{"formula": "the reaction MoO2Cl2* → MoO2Cl* + Cl* on Mo(110) precovered with 10.7 Si per nm²", "case": "1.12 nm² cell", "xc": "harmonic transition-state theory on RPBE//rev-vdW-DF2", "remark": "may be too fast, as any rise to the separated fragments isn't counted", "log10 of the reaction probability per gas-surface collision at 300 °C": -0.1}
{"formula": "reaction Ru(acac)2(CO)2* → Ru(acac)(CO)2* + acac* on Ru(0001) precovered with 1.3 acac per nm²", "case": "1.59 nm² cell, acac: acetylacetonate", "xc": "harmonic transition-state theory on r²SCAN+rVV10//rev-vdW-DF2", "remark": "the same calculation in rev-vdW-DF2 missed its lab check on clean surfaces' barriers; the barrier may be too high, as the path starts above the reactants' lowest state; any barrier to entering the layer is left out; the saddle is mainly another motion than the bond's breaking; may be too fast, as any rise to the separated fragments isn't counted", "common logarithm of the reaction probability per surface collision from the gas phase at 300 °C, layer blocking not included": 0.0}